First-principles data

BiRh$_3$S$_6$ in Pca2$_1$ was studied in r2SCAN+rVV10, where its average volume per atom equals 18 Å³ per atom.